When the initial uptake of (1-ethyl-1,4-cyclohexadiene)(ethylbenzene)ruthenium with no inhibitor on bare ruthenium (0001) vs. bare amorphous Al2O3 (precursor partial pressure 10 Pa) is calculated with transition-state theory on rev-vdW-DF2//r2SCAN+rVV10 (no better than guessing on published processes) (remark: this method missed its lab check on sticking probabilities; first steps on ideal surfaces, not a film's selectivity; one patch of a glass that a learned potential made; this approach missed its lab check on selectivity; uptake on Ru(0001) may be too high; uptake on bare Al2O3 is rough), the log10 uptake-rate selectivity of Ru(0001) over bare Al2O3 at 350 °C is 6.5.